## α-Ga2O3 (R-3c) with Nb on 3.12% of the Ga sites (1.3×10²¹ cm⁻³), periodic array of neutral dopants, at the undoped r2SCAN lattice, no spin-orbit coupling
TASK on r²SCAN geometries results
remark: not checked against measurements; one dopant per cell can't show mixed charge states
number of free carriers per dopant atom in the host bands: 0.00